Compound & Symmetry & System & Theory & Remark & Substitution energy E$_{sub}$ [eV] \\
\hline
stannite ZnCu2GeS4 & - & In_Ge defect, 1-in-5 replacement & BEEF-vdW & - & -0.28 \\
Y$_{2}$CS & No. 166 & silicon on the carbon site, sublattice concentration 1/7 & DFT (PBEsol) & - & 0.49 \\
Ni$_{2}$AlO$_{4}$ & No. 141 & silicon on the aluminum site, sublattice concentration 1/4 & mBEEF & doubtful: it includes the strain energy of another functional's geometry & -0.51 \\
BeCdSe2 & I-42d & Mg substituting for Be, 1 in 8 & DFT-LDA & doubtful: it includes the strain energy of another functional's geometry & -0.66 \\
Ag$_{2}$AlTe$_{3}$ & No. 9 & chlorine on the tellurium site (site 3 of 3), sublattice concentration 1/18 & PET-MAD-S 1.6 (machine-learned potential) & - & -1.49 \\
W2B & I4/mcm & P substituting for B, 1 in 8 & DFT (PBEsol) & - & 0.67 \\
Y$_{2}$Pd$_{6}$P$_{3}$ & No. 157 & sulfur on the phosphorus site, sublattice concentration 1/9 & r2SCAN-L & - & 0.36 \\
ordered In$_{0.25}$Ga$_{0.75}$Sb & No. 6 & tin on the gallium site (site 2 of 3), sublattice concentration 1/12 & DFT (PBEsol) & doubtful & 0.57 \\
B1 PbTe & - & ruthenium on the lead site, sublattice concentration 1/16 & r2SCAN meta-GGA & doubtful: two programs disagree under PBEsol & 2.81 \\
NbCoSi & No. 129 & gallium on the silicon site, sublattice concentration 1/8 & DFT (PBEsol) & - & 1.33 \\
CdHgSeTe & No. 115 & iodine on the tellurium site (next to 4 Hg), sublattice concentration 1/8 & r2SCAN meta-GGA & - & 0.11 \\
Ti$_{2}$GaC MAX phase & No. 194 & boron on the carbon site, sublattice concentration 1/8 & vdW-DF-cx & doubtful: it includes the strain energy of another functional's geometry & 1.53 \\
Pd$_{7}$GaAs$_{2}$ & No. 139 & lead on the gallium site, sublattice concentration 1/5 & r2SCAN-L & doubtful: it includes the strain energy of another functional's geometry & 0.80 \\
Ru$_{2}$Al$_{3}$ & No. 139 & nickel on the aluminum site (next to 9 Al and 5 Ru), sublattice concentration 1/27 & HSE06 hybrid DFT & - & 2.10 \\
MoRh$_{3}$Al$_{2}$ & No. 123 & copper on the rhodium site (13-fold site), sublattice concentration 1/12 & DFT (PBEsol) & - & 1.46 \\
Sr2ZnO3 & Immm & S substituting for O (next to 1 Zn), 1 in 15 & DFT (PBEsol) & - & 2.25 \\